{"compound": "the reaction SiI* → I* + Si* on Ni/Si-terminated NiSi(111)", "method": "optB88-vdW//rev-vdW-DF2", "remark": "not checked against measurements", "ΔE of reaction with adsorbates at infinite separation [eV]": -0.36}
{"compound": "gaseous TaF5(OH2)", "system": "name: aquapentafluorotantalum", "method": "B2GP-PLYP-D3(BJ)//ωB97X-D3(BJ)", "remark": "not checked against measurements", "AIE (cation rearranges) [eV]": 11.87, "vertical electron affinity [eV]": 0.22, "adiabatic electron affinity [eV]": 0.58, "vertical detachment energy of the anion [eV]": 1.82}
{"compound": "gas-phase reaction GaCl2(OiPr) → GaHCl2 + Me2CO", "method": "PBE0-D3(BJ)", "remark": "not checked against measurements", "ΔH‡ (298 K), one step [kJ/mol]": 111.0, "STS − S_reactants at 298 K and 1 bar, single step [J/(mol K)]": -15}
{"compound": "Pt_N defect in a freestanding h-BN monolayer", "method": "r2SCAN+rVV10", "remark": "depends on the cell's size; a lower bound, as the guest's own compounds aren't counted; not checked against measurements", "neutral dopant formation energy in B-rich conditions with fcc Pt as the dopant reference [eV]": 3.94, "neutral dopant formation energy in N-rich conditions with fcc Pt as the dopant reference [eV]": 6.63}
{"compound": "gas-phase reaction SnH3(SiH3) → SnH3 + SiH3", "method": "PBE0-D3(BJ)", "bond dissociation enthalpy at 298 K [kJ/mol]": 272.7, "molar reaction entropy Δ_rS_m at 298 K and 1 bar [J/(mol K)]": 152}
{"compound": "clean Si(001)-(2×1)", "system": "reaction SiH2Cl2(g) → SiHCl2* + H* (dissociative adsorption) at the two atoms of one dimer (bare Ge and bare Ge), 2.36 nm² cell", "method": "transition-state theory on rev-vdW-DF2//r2SCAN+rVV10", "remark": "r2SCAN+rVV10 missed its lab check on barriers", "log10(k/s⁻¹) from the adsorbed state at 800 °C": 9.1, "log10(k/s⁻¹) from the adsorbed state at 1000 °C": 9.5}
{"compound": "NiSi₂", "space_group": "Fm3̄m", "system": "free-standing (100) nanofilm (thickness 2.87 nm), 21 atomic layers, both faces Si-terminated", "method": "r2SCAN", "remark": "this method missed its lab check on elements' work functions", "work function [eV]": 4.85}
{"compound": "Ga₂O₃ in the amorphous state", "system": "reaction Ga-O + H2O → Ga-OH + H-O of one molecule with one Ga-O bond, at one 1.82 Å bond picked as typical, with the attacked Ga bonded to 4 O, and the leaving O to 3 Ga at angles of 119° and 133° to the bond, with the molecule beside it, before it reacts", "method": "r2SCAN+rVV10", "remark": "a learned potential made the glass; other bonds change too", "q_Bader(attacked Ga) [e]": 1.97, "Bader charge of the leaving oxygen [e]": -1.30, "Bader effective charge of the O atom originating from the molecule [e]": -1.33, "Bader effective charge of the H atom that undergoes transfer [e]": 0.65}
{"compound": "NO adlayer on the Si-terminated Mo₅Si₃ (110) facet", "system": "1.01 nm² cell", "method": "optB88-vdW//rev-vdW-DF2", "remark": "not checked against measurements", "mean adsorption energy per adsorbate at 1.0 per nm² (negative values mean binding) [eV]": -2.83, "mean adsorption energy per adsorbate at 4.0 per nm² (negative values mean binding) [eV]": -2.46, "mean adsorption energy per adsorbate at 5.0 per nm² (negative values mean binding) [eV]": -2.30, "mean adsorption energy per adsorbate at 6.0 per nm² (negative values mean binding) [eV]": -2.22}
{"compound": "Cu₂HgSnTe₄", "space_group": "I4̄2m", "system": "r2SCAN structure", "method": "r2SCAN with spin–orbit coupling + Boltzmann transport with a constant mean free path", "remark": "not checked against measurements; without dispersion, so weakly bound layers or chains may lie too far apart; its Fermi surface is small, so slight doping could change this greatly; it has a gap, or nearly one, in some functional, so may be no metal", "transverse Lorentz-force magnetoresistance Δρ/ρ (mean over three axes, B × MFP = 100 T nm) [%]": 4.1, "transverse Lorentz-force magnetoresistance Δρ/ρ (mean over three axes, B × MFP = 1000 T nm) [%]": 220, "three-axis-averaged longitudinal orbital magnetoresistance at Bλ = 100 T·nm [%]": 0.25, "three-axis-averaged longitudinal orbital magnetoresistance at Bλ = 1000 T·nm [%]": 2.8}
{"compound": "TS1 for aqueous H₃PO₄-assisted Si–O hydrolysis of the SiO₂ model cluster Si(OSiH₃)₂F-OSiH₃", "system": "3 further explicit waters, etchant at 1 mol/L, associative path; at this point: Si-O forms", "method": "ωB97M-V/SMD//B3LYP-D4", "Wiberg bond order (WBO) of the silicon–oxygen bond to the leaving group": 0.69, "central Si atomic charge (IAO) [e]": 1.94, "IAO partial charge of the leaving oxygen atom [e]": -0.99, "Wiberg index of the developing Si···O bond": 0.22}
{"compound": "(201)[010] symmetric tilt grain boundary in θ-CuAl2", "method": "r2SCAN", "remark": "not checked against measurements", "W_sep [J m-2]": 2.42}
{"compound": "non-crystalline In–Ga–Zn oxide with [In]:[Ga]:[Zn] = 3:2:1", "system": "In atom (neighbours O at 2.09, 2.10, 2.13, 2.15, 2.42 and 2.51 Å; nearest metal Ga at 3.09 Å; 2.32 Å from the defect) at an O vacancy (charge +1; the missing O was bonded to 2 In and 2 Ga; nearest metals In at 2.1 Å, Ga at 2.3 Å, In at 2.3 Å, Ga at 2.4 Å and In at 3.0 Å)", "method": "HSE06 on r2SCAN geometries", "remark": "not checked against measurements; a learned potential made the glass; it may ionize in a larger cell; this method's Ga and In couplings were 30 to 70% too small in two measured radicals; the isotropic part lacks core polarization; this form is never the stable one in HSE06", "isotropic hyperfine constant A_iso of ¹¹⁵In [MHz]": 160, "principal hyperfine parameter Aii of ¹¹⁵In (smallest in magnitude) [MHz]": 159, "principal ¹¹⁵In hyperfine coupling constant of intermediate magnitude [MHz]": 160, "principal value of A(¹¹⁵In) with the largest magnitude [MHz]": 162}
{"compound": "dried amorphous SiO₂ substrate with exposed, strained silicon sites and 1.4 × 10¹⁴ free OH groups per cm²", "system": "C atom (bonded to 3 C and Ru; one of 3 alike) of intact adsorbed (2,4-dimethylpentadienyl)(ethylcyclopentadienyl)ruthenium, coverage 0.69 per nm²", "method": "r2SCAN on r2SCAN+rVV10 geometries", "remark": "one small patch, and a learned potential made the glass; the surface is metastable, as it has a lower form", "C Bader charge (ground state) [e]": -0.07, "q_Bader(C) with the core hole (hole charge included) [e]": -1.19, "screening electrons gained by the adsorbate with the core hole (Bader count, which overstates charge transfer)": 0.10, "max–min spread in initial-state C 1s chemical shifts among like atoms [eV]": 0.31}
{"compound": "reaction cyclo[CCCHCHCH]* → CCHCHCHC* on Si-terminated C49-TiSi2(021) (axes a < c < b)", "method": "rev-vdW-DF2", "remark": "this method missed its lab check; a much lower path may exist", "forward barrier Ea,fwd, referenced to the adsorbed reactant [eV]": 1.50}
{"compound": "pair of neutral Br and Rb atoms in vacuum", "system": "lowest electronic state found, spin-unrestricted", "method": "scalar-relativistic ωB97M-V", "remark": "unlike r2SCAN's", "net number of unpaired spins at a separation of 1.2 Å": 0.00, "net number of unpaired spins at a separation of 1.6 Å": 0.00}